We ran r²SCAN+rVV10 on C2H14N2Nd2O16S4 (P2_1/c) and found that its mean net atomic charge of N from Bader analysis is -1.15 e, its mean net atomic charge of H from Bader analysis is 0.43 e, its mean net atomic charge of Nd from Bader analysis is 2.36 e, its mean net atomic charge of C from Bader analysis is 0.31 e, its mean net atomic charge of S from Bader analysis is 3.36 e and its mean net atomic charge of O from Bader analysis is -1.40 e.

When C8H8Br2CdN2S2 (P-1) is calculated with r²SCAN+rVV10, the energy offset between the first and second valence bands is 0.16 eV.

When Ag5Pt2Ba4 (P2/m) is calculated with DFT-r2SCAN, the Ba 5d projected DOS at the Fermi level (states/eV per Ba atom) is 0.37, the Pt 5d projected DOS at the Fermi level (states/eV per Pt atom) is 0.15 and the Ag 4d projected DOS at the Fermi level (states/eV per Ag atom) is 0.022.

We ran r²SCAN+rVV10 on Cs2CaMgAs2 (P-4m2) and found that its bulk modulus K is 25 GPa.

We ran r²SCAN+rVV10 on CuTe2Br (P21/c) and found that its K/G is 1.88, its longitudinal sound velocity is 2.60 km s⁻¹, its shear sound velocity is 1.45 km s⁻¹, its average speed of sound is 1.61 km s⁻¹, its T_Debye is 157 K and its amorphous limit of the lattice thermal conductivity is 0.33 W/m·K.

When Al3MnLa2 (P6_3/mmc) is calculated with DFT-r2SCAN, the electron occupation of the 3p subshell per aluminum atom is 2.2 and the centroid of the occupied Al 3p PDOS (E_F = 0) is -2.51 eV.

We ran DFT-r2SCAN on In2ZnSr (Cmcm) and found that its mean Bader basin volume V_Bader of Sr is 21.0 Å^3, its mean Bader basin volume V_Bader of Zn is 21.2 Å^3 and its mean Bader basin volume V_Bader of In is 30.9 Å^3.

We ran r²SCAN+rVV10 on C12H10Cl2N2Zn (P-1) and found that its energy offset between the first and second valence bands is 0.37 eV.